DFT results

formula	space group	case	functional	result
MgCu₂GeTe₄	I4̄2m	point defect Hg_Cu, substituted fraction x = 1/10	DFT (r2SCAN)	unit cell dimension a 6.204 Å; c 12.11 Å; average nearest-neighbor distance at the 4-coordinate dopant site 2.831 Å; volume change per atom 2.401 %
AISe	R3̄m	point defect Mg_In, substituted fraction x = 1/7	DFT (r2SCAN)	unit cell dimension a 3.957 Å; c 19.74 Å; average nearest-neighbor distance at the 6-coordinate dopant site 2.776 Å; volume change per atom -1.099 %